At the DFT (PBEsol) level, adsorbed atomic Cl on the (111) surface of Ir (space group Fm-3m) (unreconstructed, with the B step (close-packed, with a triangular microfacet), on the vicinal (332) surface with terraces 12.5 Å wide, one Cl per 8.1 Å of step, with Cl at the step, bonded to 1 Ir of the step's edge) (remark: not checked against measurements; on a coarse k-mesh; may be a saddle) shows an energy above its best site at the step of 0.41 eV.